Computed values

We ran HSE06 on a Sb dopant on a Ge site in Ba2GeP2 (P21/c) (sublattice concentration 1/8) and found that its computed widest band gap in the vicinity of the Fermi level is 0.572 eV and its computed E_gap (HOMO-LUMO) is 0.000 eV.

When neutral antisite Na on the Hg sublattice in BiHgBaNa (F-43m) (calculated in a cell of 32 atoms) is calculated with r²SCAN (remark: doubtful), the computed widest band gap in the vicinity of the Fermi level is 0.807 eV.

We ran LDA on a Bi dopant on a Ge site in ZrSr2GeO6 (Fm-3m) (sublattice concentration 1/4) (remark: doubtful: the cell's symmetry or starting geometry may have kept it from a lower structure) and found that its computed widest band gap in the vicinity of the Fermi level is 1.530 eV and its computed E_gap (HOMO-LUMO) is 0.000 eV.

When a B dopant on a C site in RhBa3C3N3 (P63/m) (sublattice concentration 1/12) is calculated with r2SCAN+D3(BJ) (remark: doubtful: the moment doesn't fit the electron count, so bands are partly filled on this k-mesh), the computed widest band gap in the vicinity of the Fermi level is 0.394 eV and the computed E_gap (HOMO-LUMO) is 0.000 eV.